Calculated properties

compound & case & theory & remark & result \\
\hline
aqueous equilibrium [SiO(OH)3]⁻ + HF ⇌ [SiF(OH)4]⁻ & - & ωB97M-V/C-PCM//B3LYP-D4 with no outer waters & not checked against measurements, and ωB97M-V/SMD's mean absolute error on binding constants is 8.1 log units & log_10 K (25 °C) 11.2 \\
fcc gold & tantalum substitutional & DFT-r2SCAN & the same calculation in PBEsol missed its lab check & diagonal component of the isotropic elastic dipole tensor, P11 = P22 = P33 (positive for lattice expansion) 0.3 eV \\